Calculated properties

When a slab model of the tetragonal Hf$_{0.5}$Zr$_{0.5}$O$_2$ (100) surface (P42/nmc, free-standing, 10 cation layers) (orientation given in the axes of a 3.6 × 3.6 × 5.2 Å cell, Hf planes alternating with Zr planes, both faces clean) is calculated with r²SCAN+rVV10 (remark: not checked against measurements; it may have no barrier to the lower form; only metastable; the k-mesh can miss a band edge), the ionization energy averaged over both surfaces is 6.16 eV, the χ (mean of both faces) is 2.47 eV and the calculated band gap (counting any surface states) is 3.7 eV.
When a vacuum-separated ZrO$_2$ (110) slab containing 7 cation planes and constructed from the cubic structure (space group Fm-3m) (no adsorbates, symmetry imposed) is calculated with one-shot HSE06 on r²SCAN+rVV10 orbitals and geometries (remark: not checked against measurements; keeps its phase only while its symmetry is held; the k-mesh can miss a band edge), the ionization energy averaged over both surfaces is 5.87 eV, the χ (mean of both faces) is 1.31 eV and the calculated band gap (counting any surface states) is 4.6 eV.